DFT-PBE run on rock-salt NbC finished: cell parameter a = 4.483 Å, crystallographic density Dx = 7.736 g cm⁻³, average nearest-neighbor distance = 2.241 Å, avg. distance from Nb to its 6 NNs = 2.241 Å [measured: a = 4.47 Å (face centered cubic), density 7.78 g/cm³ (theoretical density)]
DFT-PBEsol run on (11-20)-oriented AlBNSb surface (No. 160), 10.2 Å film finished: average nearest-neighbor distance = 1.793 Å, film thickness measured between the outermost atomic centers = 9.618 Å, minimum interatomic distance = 1.413 Å
MACE-MPA-0 (machine-learned potential) run on Li4SiO4 (No. 2), neutral oxygen vacancy (VO) (site 3 of 4), 54-atom cell, from the pure elements finished: energy of formation = 6.22 eV
PBE+D3(BJ) run on BiSbS2I2 (No. 31), sheet, 2 layers finished: average nearest-neighbor distance = 2.765 Å, thickness t measured between outermost atomic centres = 15.32 Å, mean interlayer spacing ⟨d⟩ = 8.429 Å
rev-vdW-DF2 run on (001)-oriented AgLiF4 surface (No. 14), 12.1 Å film (remark: doubtful: it includes the strain energy of another functional's geometry) finished: surface energy σ = 0.31 J m-2
PET-OMat-S (machine-learned potential) run on WTa (No. 221) finished: E_f = -0.09 eV atom⁻¹
PBE+D3(BJ) run on CoFeO4 (No. 10), sheet, 1 layer finished: cleavage energy = 0.28 J m-2
DFT-r2SCAN run on Cd3F2Br2Cl2 (Fmmm) finished: V/N = 28.6 Å³/atom
DFT-PBE run on Cd5S3Te2 (No. 119) finished: V/N = 29.8 Å³/atom
PW91 run on Ta2Si (No. 225), neutral silicon vacancy (VSi), 24-atom cell finished: near-Fermi-level density of states (DOS, window half-width ≈ 0.4 eV) = 0.714 states/eV per atom
TPSS run on Cs2PtBr6, (110) film, about 8 Å thick (on the ordered crystal's own axes), with I for the outermost Br finished: electron affinity = 4.67 eV
DFT-PBE run on MgZn7S8 (P3m1) finished: V/N = 20.6 Å³/atom
PET-MAD-S 1.6 (machine-learned potential) run on (11-20)-oriented trigonal NbLiO3 surface, 5.1 Å film finished: surface energy σ = 1.04 J m-2
HSE03 run on In4PAsSb2 (No. 156), neutral antimony antisite on the phosphorus site (SbP), under -0.75% of biaxial strain in the (0001) plane (on the ordered crystal's own axes), 32-atom cell finished: calculated energy gap between occupied and unoccupied states = 0.000 eV
SCAN run on Al5P2As3 (No. 119) (remark: doubtful: it includes the strain energy of another functional's geometry) finished: E_f = -0.65 eV atom⁻¹
DFT-PBEsol run on (010)-oriented HfTiCrN3 surface (No. 44), 6.5 Å film finished: near-Fermi-level density of states (DOS, window half-width ≈ 0.2 eV) = 0.352 states/eV per atom, spin polarization near EF = 5.93 %, highest spin moment of any atom = 2.559 μ_B
MACE-MPA-0 (machine-learned potential) run on Nb3TaO8 (No. 65) finished: lowest zone-centre optic mode frequency (negative when imaginary) = 41.56 cm^-1
DFT (LDA) run on (10-10)-oriented anti-CdI2-type Ta2C surface, 13.4 Å film (remark: doubtful: it includes the strain energy of another functional's geometry) finished: surface energy σ = 4.04 J m-2
rigid-ion Morse (force field) run on (100)-oriented SnSiO4 surface (No. 113), 4.5 Å film finished: surface energy σ = 1.30 J m-2
revPBE run on ScLiTeSe (No. 160) (remark: doubtful: the cell and its end members may not have kept one structure) finished: mixing energy relative to LiScTe2 and LiScSe2 in the R3m structure = 23.43 meV atom⁻¹
DFT-PBE run on Na3WMo2O6 (C2/m), (100) surface, 5.1 Å film finished: work function Φ = 2.38 eV
rSCAN run on SnO2 (No. 155) (remark: doubtful: it includes the strain energy of another functional's geometry) finished: E_f = -1.40 eV atom⁻¹ [measured: SnO2 (cassiterite, P42/mnm): formation enthalpy -581 kJ/mol (298 K)]
DFT-PBEsol run on TiZrSrBaO6 (No. 216) finished: E_f = -3.31 eV atom⁻¹
DFT (LDA) run on (010)-oriented Cu2ClBr surface (No. 26), 19.8 Å film finished: electron affinity = 4.48 eV